First-principles data

We ran PET-OMat-S (machine-learned potential) on PbHgS2 in P3m1 and found that its V/N is 31.4 Å³ per atom.

We ran DFT (PBEsol) on NbMoN2 in P-6m2 and found that its V/N is 10.3 Å³ per atom.